First-principles data

formula & system & theory & remark & C 1s core-level binding energy (CLBE, from the surface's pre-adsorption vacuum level, aligned to one measured peak) [eV] \\
\hline
a-SiO₂ with 2.1 OSiMe3/nm² and 2.1 OH/nm² & surface C atom (bonded to 3 H, and to C of the adsorbate; 0.2 Å below the adsorbate-free surface's top heavy atom) beside reacted 2,2,6,6-tetramethyl-3,5-heptanedione (enol) (turned into C12H23O2 (with CH3 from the slab, on Si)), adsorbed at a surface density of 0.69 × 10¹⁴ per cm² & PBEsol ΔSCF on r²SCAN+rVV10 geometries & its lab check passed, but had no case like this; one small patch, and a learned potential made the glass; the surface is metastable, as it has a lower form; other products may be lower & 288.97 \\
a-Al₂O₃ (7.2 OH/nm²) & C atom (bonded to 3 H and N; one of 4 alike) of intact adsorbed Mo(NtBu)2(NMe2)2, adsorbed at a surface density of 0.45 × 10¹⁴ per cm² & r²SCAN ΔSCF on r²SCAN+rVV10 geometries & its lab check passed, but had no case like this; one small patch, and a learned potential made the glass; the surface is metastable, as it has a lower form; at best metastable, as a reacted form is lower; a bond of the surface opens & 290.68 \\
clean m-HfO₂(001) & C atom (bonded to 3 H and C; one of 4 alike) of intact adsorbed Si(OEt)4, adsorbed at a surface density of 0.95 × 10¹⁴ per cm² & PBEsol ΔSCF on r²SCAN+rVV10 geometries & its lab check passed, but had no case like this; the surface is metastable, as it has a lower form; partly dissociated, with a bond stretched by over 18%; at best metastable, as a reacted form is lower & 290.40 \\
hydroxylated monoclinic ZrO2(001), with 7.5 bridging OH per nm² & C atom (in C9H21O3Ti; bonded to H, O and 2 C; one of 3 alike) of the adsorbed product of the step O-H* + Ti(OiPr)4 → O-Ti(OiPr)3* + iPrOH, coverage 0.93 per nm² & PBEsol ΔSCF on r²SCAN+rVV10 geometries & its lab check passed, but had no case like this; the product may have lower forms & 291.35 \\